Simulation summary

crystal  symmetry  system  measured  theory  remark  result
triclinic cesium strontium iodide  P1, #1  -  -  PBEsol  doubtful  hole conductivity effective mass (directional harmonic mean) 1.520 m0
monoclinic ordered TaMoS2.5Te1.5  Cm, #8  Br_S (site 3 of 5), 1 in 10  -  r²SCAN+SOC  doubtful  density of states within about 0.4 eV of the Fermi energy 0.342 states/eV per atom
(11-20)-oriented rhombohedral ordered Ga0.25Al0.75P0.25As0.75 surface  R3m, #160  6.0 Å film  -  PBE  -  ionization energy 5.4 eV
hexagonal MoVN2  P6_3/mmc, #194  Va_V⁰, 32-atom cell, from the pure elements  -  PBE  -  formation energy 4.3 eV
epsilon-gallium(II) telluride  -  nanosheet, 2 layers  -  r²SCAN+D3(BJ)  -  energy of cleavage 0.3 J/m2
1T-titanium(IV) sulfide  -  Ti_i⁰, 27-atom cell  -  r²SCAN+D3(BJ)  -  largest host-atom relaxation distance 0.083 Å
(1 1 0)-oriented orthorhombic platinum(IV) fluoride surface  Fdd2, #43  13.5 Å film  -  PBE  -  surface energy 0.6 J/m2
triclinic Al3Cu2  P-1, #2  Al_Cu⁰, 35-atom cell  -  PBEsol  -  average outward movement of the atoms coordinating the defect site 0.037 Å; largest host-atom relaxation distance 0.149 Å
tetragonal Ag3Cl2F  I4/mmm, #139  -  -  PBEsol  -  average volume per atom 18 Å3/atom
monoclinic Ni2PtCoSi4  Pm, #6  -  -  PBEsol  -  K_0 195 GPa
ordered Al0.75Ga0.25Te  -  nanosheet  -  PBE0@PBE  -  electron affinity (EA) 2.9 eV
monoclinic BiSbBr6  C2, #5  -  -  LDA  -  effective mass of electrons 0.57 m0
hexagonal MoSeTe  P6_3mc, #186  -  -  GLLB-SC  -  effective mass of electrons 0.54 m0
trigonal CuAl2  P-3m1, #164  Pd_Cu, 1 in 9  -  PET-OMat-S (machine-learned potential)  -  substitution energy E_sub -1.3 eV
tetragonal ordered Zr0.5Ti0.5N  P4/mmm, #123  v_Ti⁰, 32-atom cell, from the pure elements  -  LDA  doubtful: it includes the strain energy of another functional's geometry  formation energy 3.5 eV
(0 1 0)-oriented orthorhombic TaTlS3 surface  Pnma, #62  7.1 Å film  -  PBE  -  ionization energy 6.0 eV
hexagonal indium(II) sulfide  P6_3/mmc, #194  nanosheet, 1 layer  -  PBE0@PBE  -  ionization energy 7.2 eV
Ge2As2Te5  P-3m1  neutral Te vacancy (next to 3 As), 36-atom cell  -  PBE  doubtful: the moment doesn't fit the electron count, so bands are partly filled on this k-mesh  net μ_spin per cell 1.556 μ_B; maximum spin magnetic moment on a single atom 0.315 μ_B
C49 HfSi2  Cmcm  -  -  vdW-DF  doubtful: it includes the strain energy of another functional's geometry  E_f -0.4 eV/atom
rhombohedral ordered Ge0.125Si0.875  R3, #146  Ge_i⁰, 32-atom cell, Si-rich  -  PBE  -  formation energy 1.5 eV
orthorhombic SnZr2Hf3  Pmm2, #25  Pb_Sn, 12.5% Pb  -  PBEsol  -  density of states within about 0.4 eV of the Fermi energy 0.941 states/eV per atom
CdSbS2Br  C2/m  Na substituting for Cd (next to 4 Br and 2 S), 1 in 6  -  r²SCAN  -  a-axis length 13.02 Å; unit cell dimension b 3.894 Å; c-axis length 9.943 Å; ⟨d_NN⟩ (dopant site, 6-fold coordination) 2.846 Å; change in cell volume per atom -0.259 %
MoN  P63/mmc  (11-20) surface, 7.1 Å film  -  PBE  -  avg. NN distance r_NN 2.102 Å; distance between the top and bottom atomic planes of the slab 5.609 Å; shortest interatomic distance 2.047 Å
(10-10)-oriented hexagonal cadmium(II) selenide surface  -  11.2 Å film  bulk CdSe (wurtzite, P63mc): band gap = 1.75 eV (298 K)  HSE06@PBE  -  calculated minimum direct band gap 1.948 eV
orthorhombic ordered W0.5Mo0.5  Cmmm, #65  -  -  PBE  -  density of states within about 0.2 eV of the Fermi energy 0.545 states/eV per atom; average Fermi velocity 7.615 10⁵ m/s
hcp Ru  P63/mmc  (10-10) surface, 7.1 Å film  -  PBEsol  doubtful: it includes the strain energy of another functional's geometry  surface energy 3.5 J/m2
CoLaSi  -  thin film exposing the (100) face, about 8 Å thick (on the ordered crystal's own axes), with Sn for the outermost Si  -  PBEsol  -  avg. NN distance r_NN 2.484 Å; z_max − z_min of the atomic positions 6.811 Å; nearest-neighbour distance from a substitution site to the rest of the slab 2.522 Å
(11-20)-oriented trigonal HgCd2SeTe2 surface  P3m1, #156  6.8 Å film  -  PET-MAD-S 1.6 (machine-learned potential)  -  surface energy 0.3 J/m2
tetragonal Al5Ni4Co  P4/mmm, #123  -  -  SevenNet-0 (machine-learned potential)  -  K_0 172 GPa
15R-carborundum  R3m, #160  Si_C⁰ (site 2 of 5), 40-atom cell, C-rich  -  SevenNet-0 (machine-learned potential)  -  formation energy 4.8 eV
Sn3GeO8  Pmmm  -  -  PBEsol  -  a-axis length 3.140 Å; unit cell dimension b 6.607 Å; c-axis length 6.671 Å
(0001)-oriented rhombohedral indium sulphide surface  R-3c, #167  8.8 Å film  bulk In2S3 (β, I41/amd): smallest direct gap = 2.03 eV (300 K, optical)  PBE0@PBE  -  calculated minimum direct band gap 3.433 eV